formula; symmetry; system; theory; WF [eV]
Zr₅Te; C2/m; (001) slab; r2SCAN meta-GGA; 3.71
Th₂Ge; I4/mcm; (310) slab; r2SCAN+rVV10; 3.43
Sr₂Ni₉Ge; Cmmm; (100) slab; r2SCAN meta-GGA; 3.46
ordered W₀.₅Mo₀.₅; Fd-3m; (211) slab; r2SCAN meta-GGA; 4.16
NiSn; P6₃/mmc; (21-30) slab, no spin; r2SCAN meta-GGA; 4.58
Ca₂Al₃Si; R-3m; (20-25) slab; r2SCAN meta-GGA; 3.24
NdAu2Al2; P4/nmm; (112) surface; r2SCAN meta-GGA; 3.99
CeZn₂Al₂; I4/mmm; (110) slab; r2SCAN meta-GGA; 3.64